DFT results

| Formula | Space group | Case | Theory | Remark | Result |
|---|---|---|---|---|---|
| Sr6GaN5 | No. 193 | (0001)-plane biaxial strain: +3% | SevenNet-l3i5+D3(BJ) (machine-learned potential) | - | strain energy E_s 15.62 meV/atom; average of the two in-plane principal stresses (tension taken as positive) 3.900 GPa |
| cubic cesium lead trifluoride | - | (001)-plane biaxial strain: +1.5% | DFT-PBE | - | strain energy E_s 2.211 meV/atom; average of the two in-plane principal stresses (tension taken as positive) 1.251 GPa |
| Sb4SeTe5 | No. 1 | (100) in-plane biaxial strain of +3%, no out-of-plane cell relaxation | r2SCAN+D3(BJ) | - | strain energy E_s 10.61 meV/atom; average of the two in-plane principal stresses (tension taken as positive) 1.569 GPa |
| wurtzite InP | P63mc | +1% uniaxial strain along [0001] | DFT-r2SCAN | - | strain energy E_s 0.953 meV/atom; axial stress under uniaxial loading (tensile positive) 1.191 GPa |
| ZrTi3O8 | No. 1 | (001) in-plane biaxial strain of +1%, no out-of-plane cell relaxation | rigid-ion Morse (force field) | doubtful | strain energy E_s 3.025 meV/atom; average of the two in-plane principal stresses (tension taken as positive) 3.835 GPa |
| Nb2W3C2N3 | No. 6 | (010) in-plane biaxial strain of +3%, no out-of-plane cell relaxation | PET-OMat-S (machine-learned potential) | - | strain energy E_s 47.45 meV/atom; average of the two in-plane principal stresses (tension taken as positive) 21.97 GPa |
| Hg2GeSe4 | No. 82 | (100)-plane biaxial strain: +1.5% | CHGNet 0.3.0+D3(BJ) (machine-learned potential) | - | strain energy E_s 0.815 meV/atom; average of the two in-plane principal stresses (tension taken as positive) 0.289 GPa |
| RbKCa2F6 | No. 225 | uniaxially strained by +3% along [001] | PET-OMat-S (machine-learned potential) | - | strain energy E_s 4.337 meV/atom; axial stress under uniaxial loading (tensile positive) 2.436 GPa |
| magnesium germanium nitride | No. 156 | (0001)-plane biaxial strain: +1% | PET-OMAD-S (machine-learned potential) | - | strain energy E_s 2.230 meV/atom; average of the two in-plane principal stresses (tension taken as positive) 2.897 GPa |
| AuSn4 | No. 68 | +2.4% [001] uniaxial strain, lateral dimensions fixed | PET-OMAD-S (machine-learned potential) | - | strain energy E_s 3.760 meV/atom; axial stress under uniaxial loading (tensile positive) 1.947 GPa |
| SnPbGe2 | No. 31 | (001)-plane biaxial strain: -3% | PET-OMat-S (machine-learned potential) | - | strain energy E_s 10.95 meV/atom; average of the two in-plane principal stresses (tension taken as positive) -1.907 GPa |
| La2ScAlO6 | No. 148 | (0001)-plane biaxial strain: +0.8% | DFT-PBE | - | strain energy E_s 1.656 meV/atom; average of the two in-plane principal stresses (tension taken as positive) 2.793 GPa |
| Hf2ZrTiO8 | Pm | -1.6% uniaxial strain along [010] | DFT-PBEsol | - | strain energy E_s 2.119 meV/atom; axial stress under uniaxial loading (tensile positive) -3.582 GPa |
| Sc2InGaO6 | No. 146 | uniaxially strained by -2.25% along [11-20] | DFT-PBE | - | strain energy E_s 3.852 meV/atom; axial stress under uniaxial loading (tensile positive) -4.428 GPa |
| Al2B3N4P | No. 44 | shear strain of +2.25% between the [001] and [100] directions | MACE-MPA-0+D3(BJ) (machine-learned potential) | - | strain energy E_s 2.049 meV/atom; shear stress τ 3.343 GPa |
| Li2SnN2 | No. 164 | uniaxially strained by +1.5% along [0001] | PBE+D3 | - | strain energy E_s 1.248 meV/atom; axial stress under uniaxial loading (tensile positive) 2.567 GPa |
| 4H-silicon carbide | - | (0001) in-plane biaxial strain of -2.4%, no out-of-plane cell relaxation | EDIP (force field) | - | strain energy E_s 21.42 meV/atom; average of the two in-plane principal stresses (tension taken as positive) -14.22 GPa |
| 3R-WS2 | R3m | -1% biaxial strain in the (10-10) plane | optB88-vdW | - | strain energy E_s 1.789 meV/atom; average of the two in-plane principal stresses (tension taken as positive) -1.609 GPa |
| HfSnSi2O8 | I-4m2 | -3.6% biaxial strain in the (001) plane, other dimensions held | DFT-PBEsol | - | strain energy E_s 46.43 meV/atom; average of the two in-plane principal stresses (tension taken as positive) -21.08 GPa |
| Si2GeSn | No. 115 | uniaxially strained by -1.6% along [110] | GFN1-xTB (tight binding) | - | strain energy E_s 1.228 meV/atom; axial stress under uniaxial loading (tensile positive) -0.941 GPa |
| SiCO4 | No. 3 | (001)-plane biaxial strain: +4.5% | SevenNet-0 (machine-learned potential) | - | strain energy E_s 21.14 meV/atom; average of the two in-plane principal stresses (tension taken as positive) 7.294 GPa |
| Fe5Co4Ni | No. 65 | (001)-plane biaxial strain: +0.8% | PET-OMat-S (machine-learned potential) | - | strain energy E_s 0.343 meV/atom; average of the two in-plane principal stresses (tension taken as positive) 0.604 GPa |
| Ga6PAs2Sb3 | No. 6 | uniaxially strained by -0.5% along [010] | PET-OMat-S (machine-learned potential) | - | strain energy E_s 0.182 meV/atom; axial stress under uniaxial loading (tensile positive) -0.433 GPa |
| TaMoCo2 | No. 65 | shear strain of +1.2% between the [001] and [100] directions | DFT-PBE | - | strain energy E_s 0.156 meV/atom; shear stress τ 0.286 GPa |
| aluminum nitride | - | (11-20) in-plane biaxial strain of +2.4%, no out-of-plane cell relaxation | MEAM (force field) | - | strain energy E_s 18.43 meV/atom; average of the two in-plane principal stresses (tension taken as positive) 11.17 GPa |
| SiGe5N8 | No. 6 | uniaxially strained by +0.75% along [001] | DFT-PBEsol | - | strain energy E_s 0.472 meV/atom; axial stress under uniaxial loading (tensile positive) 1.677 GPa |
| LaLuO3 | C2/m | +2% uniaxial strain along [100], other dimensions held | DFT-PBEsol | - | strain energy E_s 2.984 meV/atom; axial stress under uniaxial loading (tensile positive) 3.615 GPa |
| ZrSeTe | - | two-dimensional (2D) nanosheet, uniaxial strain of +2% in the sheet plane, transverse to the shortest primitive vector | PET-MAD-S 1.6 (machine-learned potential) | - | strain energy E_s 3.049 meV/atom; in-plane uniaxial stress (+ tensile, − compressive) 1.100 N/m |
| RuNiCl6 | - | two-dimensional (2D) nanosheet, -0.5% in-plane biaxial strain | DFT (LDA) | - | strain energy E_s 0.367 meV/atom; mean in-plane 2D stress (positive = tensile) -0.317 N/m |
| MnFeCo3Ni3 | P-4m2 | +2% biaxial strain in the (001) plane | MEAM (force field) | - | strain energy E_s 6.493 meV/atom; average of the two in-plane principal stresses (tension taken as positive) 4.452 GPa |
| Mg4Zn3O7 | No. 166 | (0001)-plane biaxial strain: +2.4% | MACE-MPA-0 (machine-learned potential) | - | strain energy E_s 11.68 meV/atom; average of the two in-plane principal stresses (tension taken as positive) 7.583 GPa |
| BaSnO2 | No. 99 | (001)-plane biaxial strain: -0.75% | DFT (LDA) | doubtful: it relaxed to a cell whose proportions differ from the given one's by over 8% | strain energy E_s 0.689 meV/atom; average of the two in-plane principal stresses (tension taken as positive) -0.844 GPa |